Calculated properties

With r2SCAN+rVV10, we obtain for atomic H adsorbed on a free sheet of graphene (coverage 0.77 per nm²) (remark: not checked against measurements) an adsorption energy (negative if bound) of -0.86 eV and an adsorption energy (against half a free H2 molecule) of 1.48 eV. Calculations on gaseous WO2(OH)(OtBu) (name: (tert-butoxo)(hydroxo)dioxotungsten) with r2SCAN-D4//ωB97X-D3(BJ) (remark: not checked against measurements) yield a vertical ionization energy of 10.09 eV, an adiabatic ionization energy of 9.61 eV, an adiabatic electron affinity of 0.82 eV and an anion vertical detachment energy of 2.16 eV.